Computed values

PdPt₃Te₃Se₅ (space group R3)
functional: r2SCAN
remark: doubtful: differences from other cells or methods may come from unequal k-meshes, smearings or other settings
K_0: 100 GPa

V₁₀Co (space group C2/m)
functional: PBEsol
K_0: 206 GPa